| formula | symmetry | functional | result |
|---|---|---|---|
| Na2FeTeO6 | R3 | hybrid DFT (HSE06) | calculated band gap 1.55 eV |
| V2RuRh | Amm2 | DFT (r2SCAN) | magnetization M 0.05 μ_B/atom |
| TaCoSi | Pnma | DFT (r2SCAN) | elastic stiffness constant C11 433 GPa; elastic stiffness constant C12 175 GPa; elastic stiffness constant C13 145 GPa; elastic stiffness constant C22 389 GPa; elastic stiffness constant C23 187 GPa; elastic stiffness constant C33 439 GPa |
| Li4InTaO6 | C2 | DFT (r2SCAN) | occupation n_5s per In atom 0.5; centre of gravity of the occupied In 5s states with respect to the top of the valence band -4.85 eV; occupation n_5p per In atom 0.7; centre of gravity of the occupied In 5p states with respect to the top of the valence band -3.16 eV; occupation n_5d per Ta atom 2.4; centre of gravity of the occupied Ta 5d states with respect to the top of the valence band -3.44 eV |
| ScHf2Ir4Zn | R-3m | DFT (r2SCAN) | distance between the nearest hafnium and iridium atoms 2.71 angstrom; distance between the nearest scandium and iridium atoms 2.74 angstrom; distance between the nearest iridium and zinc atoms 2.77 angstrom |
| C2H10N2O8P2Zn2 | C2/c | r2SCAN+rVV10 | m_e* (DOS) 0.65 m₀; effective density of states in the conduction band at room temperature 1.3e+19 per cm³; energy separation to the next conduction band 2.13 eV; effective mass of holes 3.7 m₀; hole density-of-states effective mass 6.7 m₀; effective density of states in the valence band at room temperature 4.3e+20 per cm³ |
| Fe3Pt7 | C2/m | DFT (r2SCAN) | elastic stiffness constant C11 317 GPa; elastic stiffness constant C12 194 GPa; elastic stiffness constant C13 184 GPa; elastic stiffness constant C22 307 GPa; elastic stiffness constant C23 209 GPa; elastic stiffness constant C33 310 GPa |
| C12H20N2O6 | P-1 | r2SCAN+rVV10 | distance between the nearest hydrogen and oxygen atoms 1.01 angstrom; distance between the nearest hydrogen and nitrogen atoms 1.02 angstrom; distance between the nearest carbon and hydrogen atoms 1.09 angstrom; distance between the nearest carbon and oxygen atoms 1.22 angstrom |
| NbCu2 | P6/mmm | DFT (r2SCAN) | bare conduction-electron plasma energy E_p 4.83 eV; minimum principal-axis bare plasma energy ħω_p,min 2.56 eV; lowest plasmon frequency 15.64 eV; localised surface plasmon Q factor (−ε_1/ε_2) for 633 nm light 0.09; solar-weighted absorptance of an optically thick sample 37 %; luminous transmittance of a 10 nm thick film 10 % |
| Sr5Si4 | C2/m | DFT (r2SCAN) | Drude plasma frequency 1.57 eV; Fermi-surface rms average of v_F 2.95 ×10⁵ m/s; ρλ 63.6 ×10⁻¹⁶ Ω m²; minimum unscreened plasma frequency 1.18 eV; largest principal plasma frequency 1.87 eV; ρ_0λ along the best axis 47.3 ×10⁻¹⁶ Ω m² |
| GaHfSbO6 | P42nm | DFT (r2SCAN) | splitting of the top two valence bands 0.30 eV |
| KNa4CuO2Se | P4/mmm | DFT (r2SCAN) | ⟨V_Bader⟩(K) 18.3 Å³; ⟨V_Bader⟩(Na) 10.6 Å³; ⟨V_Bader⟩(Cu) 33.3 Å³; ⟨V_Bader⟩(O) 19.8 Å³; ⟨V_Bader⟩(Se) 48.2 Å³ |
| LaIr2In7 | I4/mmm | DFT (r2SCAN) | imaginary part of the interband dielectric function at 3 eV 11; imaginary part of the interband dielectric function at 5 eV 7.2 |
| Ba2InF8 | C2/m | DFT (r2SCAN) | d_NN(F–F) 1.94 angstrom; distance between the nearest indium and fluorine atoms 2.04 angstrom; distance between the nearest barium and fluorine atoms 2.65 angstrom |
| CaFeAl9 | P63/mmc | DFT (r2SCAN) | formation energy from the elements -0.17 eV/atom |
| La11Fe4Ga9 | Cmmm | DFT (r2SCAN) | average La Bader charge 1.12 e; average Fe Bader charge -0.72 e; average Ga Bader charge -1.05 e |